Calculated properties

| crystal | symmetry | case | method | remark | result |
|---|---|---|---|---|---|
| wet-etch step in which aqueous F⁻ together with NH₄⁺ breaks the Ge-Si bond of GeH(OH)₂-SiH₃ (cluster model for SiGe) | - | reactants plus 3 explicit H2O, preformed etchant complex conc. 1 M, associative mechanism | ωB97M-V/C-PCM//B3LYP-D4 | this method missed its lab check; ωB97M-V's barriers for Ge and SiGe are far above those from measured etch rates | Gibbs free energy barrier at 25 °C (largest rise from the reactants or any preceding minimum) 131.1 kJ/mol; log10 of the Eyring rate constant per bond (s⁻¹) at 25 °C and 1 M preassociated etchant -10.2 |
| O out-diffusion at the Si/Ti-terminated Ti₅Si₃(0001) surface | - | O_sub → O_ads at 2.1 atoms nm⁻², minimum-energy sites, subsurface site taken within the first 2.15 Å | RPBE + harmonic transition-state theory on rescaled rev-vdW-DF2 geometries and vibrations | not checked against measurements | log₁₀(k/s⁻¹) at 200 °C -0.1; log₁₀(k/s⁻¹) at 300 °C 2.2; log₁₀(k/s⁻¹) at 400 °C 3.8 |
| amorphous HfO₂ with 6.7 OH groups/nm² | - | Ti atom (bonded to 4 O, and to 2 O of the surface) of intact adsorbed Ti(OMe)4, adsorbed at a surface density of 0.84 × 10¹⁴ per cm² | r²SCAN+rVV10 | one small patch, and a learned potential made the glass; a bond of the surface opens | shortest Ti–O bond 1.80 Å; largest bonded Ti–O distance 1.98 Å; shortest adsorbate–surface Ti–O distance 2.02 Å; longest Ti–O(surf) bond length 2.04 Å; vertical offset Δz from the highest non-H atom of the pre-adsorption surface -0.8 Å |
| gallium zinc oxide (amorphous, 1 Ga per 2 Zn) | - | Ga atom (bonded to 4 O; 2.67 Å from the defect) at interstitial H (charge -1; as a hydroxyl; nearest metals Zn at 2.2 Å, Zn at 2.4 Å, Zn at 2.5 Å, Zn at 2.6 Å and Zn at 2.7 Å) | LAK on r²SCAN geometries | such values missed their lab check; a learned potential made the glass; metals trap two of the electrons, and in HSE06 such forms are almost never as stable as charge +1; includes a lasting rearrangement of the glass | ⁷¹Ga C_Q 16.2 MHz |
| amorphous phase of InGaZnO₄ (3 K/ps quench) | - | O atom (of a hydroxyl; neighbours Zn at 2.01 Å (which has 4 O), In at 2.28 Å (6 O), In at 2.30 Å (5 O); H at 0.987 Å; 0.99 Å from the defect) at interstitial H (charge +1; as a hydroxyl; nearest metals Zn at 2.4 Å, In at 2.6 Å, In at 2.7 Å, Zn at 2.9 Å and Zn at 3.0 Å) | LAK with a full core hole on r²SCAN geometries | such values missed their lab check; a learned potential made the glass | shift in the O K-edge absorption threshold with respect to the same atom without the defect 2.20 eV; E_centroid(with defect) − E_centroid(without defect) for the same atom's O K-edge absorption 0.98 eV |
| F dopant at the O site of amorphous Ga-Zn-O with cation ratio Ga:Zn = 1:1 | - | O site originally coordinated by two Ga at 1.86 and 1.87 Å and one Zn at 1.93 Å | HSE06 | a learned potential made the glass; not checked against measurements; one site in one model; includes a lasting rearrangement of the glass | (+1/−1) charge transition level below the CBM -0.06 eV |
| indium zinc oxide (amorphous, 1 In per 5 Zn) | - | O atom (bonded to 1 In and 3 Zn at 1.93 to 2.29 Å) (the lower in coupling of 2 such), quenched, defect-free, sample ID 3 | HSE06 on r²SCAN geometries | such values missed their lab check; a learned potential made the glass; the sign means little, as η is near 1 | nuclear quadrupole coupling constant C_Q of ¹⁷O 2.30 MHz |
| gaseous YCp | - | name: (cyclopentadienyl)yttrium | binary-encounter-Bethe (BEB) theory on G0W0 levels//ωB97X-D3(BJ) | not checked against measurements; a ground state's spin is unsure | electron-impact TICS at 50 eV 18.5 Å²; electron-impact TICS at 70 eV 18.5 Å²; electron-impact TICS at 100 eV 17.3 Å²; electron-impact TICS at 200 eV 13.1 Å²; electron-impact TICS at 500 eV 7.47 Å²; electron-impact TICS at 1000 eV 4.48 Å² |
| AlSb | F-43m | Cl on Sb's site, neutral, Cl relaxed off the site, like an interstitial beside a vacancy, 1e20 defects/cm³ | PBEsol (partly with r²SCAN force constants) + T-matrix and Boltzmann transport | the same calculation in r2SCAN missed its lab check; rough, as a distortion around the defect is nearly unstable | average defect scattering rate of 0.5 THz phonons from the force-constant difference alone 0.54 ns⁻¹; average defect scattering rate of 1 THz phonons from the force-constant difference alone 100 ns⁻¹; average defect scattering rate of 1.5 THz phonons from the force-constant difference alone 74 ns⁻¹; average defect scattering rate of 2 THz phonons from the force-constant difference alone 90 ns⁻¹; average defect scattering rate of 3 THz phonons from the force-constant difference alone 110 ns⁻¹ |
| clean (-111) facet of monoclinic ZrO₂ | - | reaction ZnEt* → Zn* + Et* (further dissociation; following ZnEt2 → ZnEt* + Et*; the grafted Zn is bonded to one O of the surface), A = 1.33 nm² per surface cell | r²SCAN+rVV10 | - | ZPE(final state) − ZPE(initial state) -0.02 eV |
| α-PdCl₂ (110) | - | reaction Pd(THF)* + THF(g) → Pd(THF)2* at a top Pd atom (originally bonded to 4 Cl), surface area of 1.55 nm² per cell | HSE06-D3(BJ)//r²SCAN+rVV10 | not checked against measurements; a state may be metastable | reaction energy of ligand uptake -0.56 eV |
| (011)-twinned MnP-type NiSi with Ni replaced by Mg at the twin boundary | - | GB solute coverage = 1.51 atoms nm⁻² | r2SCAN | - | minimum Mg-Si distance 2.51 Å; minimum Mg-Ni distance 2.54 Å; magnesium solute charge by Bader partitioning 1.60 e; increase in normal expansion over the pure, solute-free grain boundary 0.12 Å |